Within r2SCAN meta-GGA, yttrium monoaluminate in Pnma is found to have an electron effective mass of 1.82 mₑ.
CdI2-type hafnium(IV) telluride (uniaxial strain ∥ [11-20]: -0.8%) was studied in OFR2, where its electronic density of states near the Fermi level (within about 0.2 eV) equals 0.212 states/eV per atom and its average Fermi velocity equals 3.827 10⁵ m/s.
C13H10N4Te5 in C2 (-0.75% biaxial strain in the (010) plane) was studied in rVV10, where its calculated min. direct gap equals 1.141 eV.
NaGaBi in C2/m (+1.2% shear strain between [100] and [010]) was studied in r2SCAN meta-GGA, where its calculated electronic band gap equals 0.00 eV.
Within DFT (PBEsol), SnHg2Zn2Se5 in R3m (remark: without LO-TO splitting) is found to have a highest optical phonon frequency at Γ of 211 cm⁻¹.
MnNi2Co in I4/mmm was studied in DFT (PBEsol), where its density equals 9.035 g/cm^3, its average nearest-neighbour interatomic distance equals 2.445 angstrom, its lattice parameter a equals 3.458 angstrom, its cell length c equals 7.111 angstrom and its ⟨d⟩ from the Ni site to its 12 NNs equals 2.468 angstrom.
ScSiO in R-3m was studied in PBE0-1/3, where its calculated electronic band gap equals 1.91 eV.
Within HSE06+D3, Xe in Im-3m is found to have a mean atomic volume of 73.1 Å^3/atom.
Pt2In3 in P-3m1 (uniaxial strain ∥ [11-20]: -3%) was studied in vdW-DF, where its electronic density of states near the Fermi level (within about 0.2 eV) equals 0.257 states/eV per atom.
Within DFT (PBEsol), Ru2VO6 in Cmmm is found to have an incompressibility of 275 GPa.
Within r2SCAN meta-GGA, Pb4SbAsBr2 in I-4m2 ((001) in-plane biaxial strain of +4.5%, no out-of-plane cell relaxation) is found to have a strain energy per atom of 35.87 meV atom⁻¹ and a direction-averaged in-plane stress σ_ip (positive for tension) of 3.442 GPa.
Co2Pt2NiAl5 in Amm2 (uniaxial strain ∥ [010]: -1.2%) was studied in HSE06 hybrid DFT (remark: doubtful), where its maximum local spin moment equals 1.346 Bohr magnetons.
CS14 in R-3m (at 8 GPa) was studied in RS-DDH, where its calculated electronic band gap equals 3.12 eV.
Within DFT (PBEsol), AuAlSnSe4 in I-4 is found to have a mean atomic volume of 25.6 Å^3/atom.
B11 TiAu in P4/nmm was studied in HSE12, where its calculated electronic band gap equals 0.00 eV.
C6H4FNO in P2_1 was studied in rVV10 (remark: doubtful), where its electron effective mass equals 2.49 mₑ.
Rh2CoPtAl4 in R-3m ((0001) in-plane biaxial strain of +2%, no out-of-plane cell relaxation) was studied in HSE06 hybrid DFT (remark: doubtful), where its strain energy per atom equals 14.36 meV atom⁻¹ and its direction-averaged in-plane stress σ_ip (positive for tension) equals 8.287 GPa.
SnC2N2Te2 in P-1 was studied in LAK (remark: doubtful), where its electron effective mass equals 1.13 mₑ.
Ca2HfNbSe6 in P4/mmm was studied in r2SCAN meta-GGA, where its power reflection coefficient at 589 nm equals 45.48 %, its index of refraction at 589 nm equals 2.731, its k (589 nm) equals 2.473, its index of refraction at 193 nm equals 1.853 and its k (193 nm) equals 1.284.
Within DFT (PBEsol), Pu2SOH2 in P-4m2 is found to have a ΔE_f of -1.49 eV per atom.
CaPdPtGe2 in I-4m2 was studied in MACE-MPA-0 (machine-learned potential), where its C44 equals 25.71 GPa, its Poisson's ratio from the Hill-averaged bulk and shear moduli equals 0.385, its v_L (polycrystal) equals 3.681 km s⁻¹, its transverse sound velocity v_t of the polycrystalline aggregate equals 1.595 km s⁻¹ and its Θ_D (elastic) equals 200.5 K.
Within DFT (PBEsol), SrSn3Ti4O12 in Amm2 (remark: doubtful) is found to have an electron effective mass of 1.13 mₑ.
Zn6STe5 in P3m1 was studied in Stillinger-Weber (force field) (remark: without LO-TO splitting), where its highest optical phonon frequency at Γ equals 396 cm⁻¹.
MgCdNi4Ga2 in Cmmm was studied in vdW-DF2, where its mean atomic volume equals 14.6 Å^3/atom.
Within HSE06 hybrid DFT, Zn3InAlSe6 in R3 ((0001)-plane biaxial strain: +3%) is found to have a mean atomic volume of 26.3 Å^3/atom.
Sr3V2O8 in C2 was studied in PET-OMAD-S+D3(BJ) (machine-learned potential) (remark: without LO-TO splitting), where its highest optical phonon frequency at Γ equals 888 cm⁻¹.
Rb2K2AuBr2Cl in P2/m was studied in HSE06 hybrid DFT, where its lattice parameter a equals 8.335 angstrom, its b-axis lattice constant equals 4.782 angstrom, its cell length c equals 8.363 angstrom, its density equals 3.391 g/cm^3, its average nearest-neighbour interatomic distance equals 3.367 angstrom and its β (conventional cell) equals 109.6 °.
NaAgMnH6 in F-43m was studied in HSE06 hybrid DFT, where its magnetic moment equals 0.33 μB/atom.
Within DFT (PBEsol), RhPt3 in Pm-3m (remark: without LO-TO splitting) is found to have a highest optical phonon frequency at Γ of 210 cm⁻¹.
Within DD-RSH-CAM, CsAuHgSe2 in Cmme is found to have a calculated electronic band gap of 2.41 eV.
arsenopyrite-type rhodium diantimonide (uniaxial strain ∥ [100]: -2.4%) was studied in N12, where its strain energy per atom equals 5.021 meV atom⁻¹ and its uniaxial normal stress (compression negative) equals -2.824 GPa.
Pd2Pt7AuAg in Cm ((010)-plane biaxial strain: +1%) was studied in r2SCAN-L, where its electronic density of states near the Fermi level (within about 0.4 eV) equals 1.277 states/eV per atom.